DFT results

Within r2SCAN, VNaTeO₆ (space group P3) is found to have a theoretical V(dE_g/dV) of -0.05 eV, a band gap pressure coefficient of 1.2 meV per GPa and a theoretical volume deformation potential of the minimum direct band gap of -0.44 eV.
Within r2SCAN, lithium borofluoride (LiBF₄) (space group Cc) is found to have a theoretical V(dE_g/dV) of -2.09 eV, a band gap pressure coefficient of 433.5 meV per GPa and a theoretical volume deformation potential of the minimum direct band gap of -2.25 eV.
Sc₂KPS₂ (space group R3̄m) was studied in r2SCAN+rVV10, where its theoretical V(dE_g/dV) equals 2.46 eV, its band gap pressure coefficient equals -37.0 meV per GPa and its theoretical volume deformation potential of the minimum direct band gap equals 1.18 eV.
Within r2SCAN, Hf2ZrO6 (space group P-3m1) is found to have a theoretical V(dE_g/dV) of -3.09 eV, a band gap pressure coefficient of 11.6 meV per GPa and a theoretical volume deformation potential of the minimum direct band gap of -3.44 eV.